Computed values

crystal; symmetry; theory; volume per atom [A^3/atom]
Mo2HgF6; Fm-3m; DFT-r2SCAN; 16.0
Mn3Rb2Se4; Ibam; DFT-PBE; 27.6